Calculated properties

[HSE12s] TaNbVW, (110) film, about 11 Å thick, with Mo for the outermost Nb: work function = 4.74 eV